Calculated properties

hydroxylated (111) surface of bixbyite-type In2O3 with a bridging OH coverage of 3.4 nm⁻², surface In atom (bonded to 4 O, and to Cl of the adsorbate; 1.6 Å below the adsorbate-free surface's top heavy atom) beside reacted HfCl4 (split into Cl3Hf (on In and O) and Cl (on In)), coverage 0.56 per nm² by PBEsol ΔSCF on r²SCAN+rVV10 geometries (remark: its lab check passed, but had no case like this; other products may be lower) => core-level In 3d5/2 binding-energy shift (relative to the substrate's own line) 0.49 eV
bare amorphous Al2O3, In atom (in C2H6In; bonded to 2 C, and to 2 O of the surface) of reacted InMe3 (split into C2H6In (on O) and CH3 (on Al)), coverage 0.90 per nm² by HSE06 ΔSCF on r²SCAN+rVV10 geometries (remark: not checked against measurements; one small patch, and a learned potential made the glass; other products may be lower) => core-level In 3d5/2 binding-energy shift (relative to In bonded to 3 C in gaseous InMe3) -0.03 eV
bare In0.5Ga0.5As (110) substrate, surface In atom (bonded to 3 As, and to N of the adsorbate; 0.4 Å below the adsorbate-free surface's top heavy atom) beside intact adsorbed SiMe3(NMe2), coverage 0.69 per nm² by PBEsol ΔSCF on r²SCAN+rVV10 geometries (remark: its lab check passed, but had no case like this; the alloy is an ordered stand-in) => core-level In 3d5/2 binding-energy shift (relative to the substrate's own line) 0.10 eV
F/AlN(0001) at θ = 0.75 F per surface Al, In atom (in C2H6In; bonded to 2 C, and to 2 F of the surface) of reacted InMe3 (split into C2H6In (on Al and F) and CH3 (on Al)), coverage 1.00 per nm² by HSE06 ΔSCF on r²SCAN+rVV10 geometries (remark: not checked against measurements; the slab has an unscreened polarization field; other products may be lower) => core-level In 3d5/2 binding-energy shift (relative to In bonded to 3 C in gaseous InMe3) 1.40 eV
bare InAs (110) substrate, surface In atom (bonded to 3 As, and to N of the adsorbate; 0.2 Å below the adsorbate-free surface's top heavy atom) beside the adsorbed product of the step SiMe3(NMe2) → SiMe3* + NMe2*, coverage 0.64 per nm² by HSE06 ΔSCF on r²SCAN+rVV10 geometries (remark: its lab check passed, but had no case like this; the product may have lower forms) => core-level In 3d5/2 binding-energy shift (relative to the substrate's own line) -0.36 eV
bare InP (110) substrate, surface In atom (bonded to 3 P, and to N of the adsorbate; 0.3 Å below the adsorbate-free surface's top heavy atom) beside intact adsorbed SiMe3(NHSiMe3), coverage 0.68 per nm² by PBEsol ΔSCF on r²SCAN+rVV10 geometries (remark: its lab check passed, but had no case like this) => core-level In 3d5/2 binding-energy shift (relative to the substrate's own line) 0.11 eV
Co(0001) (clean surface), In atom (in C2H6In; bonded to 2 C, and to 2 Co of the surface) of the adsorbed product of the step InMe3 → InMe2* + Me*, coverage 1.19 per nm² by RPBE ΔSCF on r²SCAN+rVV10 geometries (remark: not checked against measurements; the product may have lower forms) => core-level In 3d5/2 binding-energy shift (relative to In bonded to 3 C in gaseous InMe3, after adding the adsorbate-free surface's work function) -2.01 eV